Calculated properties

formula & symmetry & case & functional & DOS within ~0.4 eV of EF [states/eV per atom] \\
\hline
WNbS₃Te & P3m1, no. 156 & neutral missing W atom (VW), (0001) biaxial strain ε = +0.8% (indexed on the ordered crystal's axes), 24 atoms per cell & rev-vdW-DF2 & 0.589 \\
Sn₂Cu₃Ag₃ & Pm, no. 6 & - & PBE+D3(BJ) & 0.239 \\
W₂CSi & P6̄m2, no. 187 & - & SCAN & 0.361 \\
NbVCN & R3m, no. 160 & Sb-for-vanadium substitution (Sb_V), Sb doping level: 25% & r2SCAN meta-GGA & 0.405 \\
TaTe₂ & P6₃/mmc, no. 194 & - & r2SCAN+rVV10 & 0.633 \\
Ti₂TaBa₃O₉ & P3̄m1, no. 164 & F-for-O substitution (FO) (next to 2 Ti), 1 out of 18 & DFT (PBE) & 0.268 \\
IrRu₅ & P6̄m2, no. 187 & Ag-for-Ru substitution (AgRu) (site 2 of 3), Ag doping level: 2.22% & DFT (PBEsol) & 0.811 \\
hexagonal ReB₂ & - & P-for-B substitution (PB), P doping level: 25% & WC & 0.324 \\